Calculated properties

Formula	Space group	Theory	E_form [eV/atom]
Na7W	#200	DFT-PBE	0.84